PBEsol + Boltzmann transport with a constant relaxation time run on Sc3P [No. 62], relaxed using the r2SCAN functional, c the shortest axis and b the longest (remark: the same calculation in r2SCAN missed its lab check on Hall coefficients for a constant mean free path; the mean Hall coefficient's sign depends on the scattering that is assumed) finished: initial slope dρ_H/dB of the ordinary Hall resistivity for B ∥ a at 295 K (negative if electron-like) = 6.06 ×10⁻¹⁰ m³/C, initial slope dρ_H/dB of the ordinary Hall resistivity for B ∥ b at 295 K (negative if electron-like) = -5.47 ×10⁻¹⁰ m³/C, low-field ordinary Hall coeff. (295 K, B ∥ c, n-type negative) = 23.4 ×10⁻¹⁰ m³/C, direction-averaged ordinary low-field Hall coefficient RH at 295 K (negative for electrons) = 8.01 ×10⁻¹⁰ m³/C
r2SCAN + Boltzmann transport with a constant mean free path run on Li3Ga2 [No. 166], r2SCAN-relaxed structure (remark: this method missed its lab check) finished: initial slope dρ_H/dB of the ordinary Hall resistivity for B ∥ a at 295 K (negative if electron-like) = 1.99 ×10⁻¹⁰ m³/C, low-field ordinary Hall coeff. (295 K, B ∥ c, n-type negative) = 5.56 ×10⁻¹⁰ m³/C, direction-averaged ordinary low-field Hall coefficient RH at 295 K (negative for electrons) = 3.18 ×10⁻¹⁰ m³/C
PBEsol + Boltzmann transport with a constant mean free path run on RhZn13 [No. 12], r2SCAN-optimized geometry, lattice parameters a > b > c (remark: the same calculation in r2SCAN missed its lab check; a component's sign depends on the scattering that is assumed) finished: direction-averaged ordinary low-field Hall coefficient RH at 295 K (negative for electrons) = 1.14 ×10⁻¹⁰ m³/C
LAK + Boltzmann transport with a constant relaxation time run on ScRh3Si7 [No. 167], r2SCAN-relaxed structure (remark: the same calculation in r2SCAN missed its lab check on Hall coefficients for a constant mean free path; the mean Hall coefficient's sign depends on the scattering that is assumed; so anisotropic that a polycrystal's value can lie far from the mean) finished: initial slope dρ_H/dB of the ordinary Hall resistivity for B ∥ a at 295 K (negative if electron-like) = 15.7 ×10⁻¹⁰ m³/C, low-field ordinary Hall coeff. (295 K, B ∥ c, n-type negative) = 2.65 ×10⁻¹⁰ m³/C, direction-averaged ordinary low-field Hall coefficient RH at 295 K (negative for electrons) = 11.3 ×10⁻¹⁰ m³/C
r2SCAN + spin-orbit coupling + Boltzmann transport with a constant mean free path run on LuNiC2 [No. 38], structure optimized with r2SCAN, axes chosen so that c > b > a (remark: the same calculation in r2SCAN missed its lab check; the lattice has imaginary phonons at 295 K in one or more functionals; a component's sign depends on the scattering that is assumed; so anisotropic that a polycrystal's value can lie far from the mean) finished: initial slope dρ_H/dB of the ordinary Hall resistivity for B ∥ a at 295 K (negative if electron-like) = 26.8 ×10⁻¹⁰ m³/C, initial slope dρ_H/dB of the ordinary Hall resistivity for B ∥ b at 295 K (negative if electron-like) = -2.44 ×10⁻¹⁰ m³/C, low-field ordinary Hall coeff. (295 K, B ∥ c, n-type negative) = -1.12 ×10⁻¹⁰ m³/C, direction-averaged ordinary low-field Hall coefficient RH at 295 K (negative for electrons) = 7.75 ×10⁻¹⁰ m³/C
LAK + Boltzmann transport with a constant relaxation time run on Lu4NiGa12 [No. 229], r2SCAN-relaxed structure (remark: the same calculation in r2SCAN missed its lab check on Hall coefficients for a constant mean free path; the mean Hall coefficient's sign depends on the scattering that is assumed) finished: 295 K ordinary Hall coeff. (low field, − for electrons, + for holes) = -7.72 ×10⁻¹⁰ m³/C
HSE06 + Boltzmann transport with a constant relaxation time run on A15 Mo3Sn [No. 223], r2SCAN-relaxed structure (remark: the same calculation in r2SCAN missed its lab check on Hall coefficients for a constant mean free path; the mean Hall coefficient's sign depends on the scattering that is assumed) finished: 295 K ordinary Hall coeff. (low field, − for electrons, + for holes) = 1.06 ×10⁻¹⁰ m³/C
LAK + Boltzmann transport with a constant mean free path run on Zr5RuSb3 [No. 193], r2SCAN-relaxed structure (remark: the same calculation in r2SCAN missed its lab check; the mean Hall coefficient's sign depends on the scattering that is assumed) finished: initial slope dρ_H/dB of the ordinary Hall resistivity for B ∥ a at 295 K (negative if electron-like) = 3.78 ×10⁻¹⁰ m³/C, low-field ordinary Hall coeff. (295 K, B ∥ c, n-type negative) = -3.39 ×10⁻¹⁰ m³/C, direction-averaged ordinary low-field Hall coefficient RH at 295 K (negative for electrons) = 1.39 ×10⁻¹⁰ m³/C